Computed values

[optB88-vdW//r2SCAN+rVV10] amorphous HfO2 with 6.7 OH per nm², reaction O-H* + Hf(NO3)4 → O-Hf(NO3)3* + HNO3 at a full inhibitor layer of acetylacetone (enol) (bound by Hacac + OH* → C5H7O2* + H2O; 3.3 per nm²), 1.19 nm² cell (remark: not checked against measurements; one patch of a glass that a learned potential made; the inhibitors move aside, over an unknown barrier): ΔE_rxn (separated reactants → adsorbed products) = -0.39 eV, reaction energy to the fully separated products, referenced to the separated reactants = 0.48 eV